Q: What does r2SCAN meta-GGA give for NiAs-type TiSe?
A: The lattice constant a is 3.427 Å and the lattice constant c is 6.747 Å.
As measured, TiSe (P63/mmc) has a = 3.566, c = 6.232 Å (NiAs type).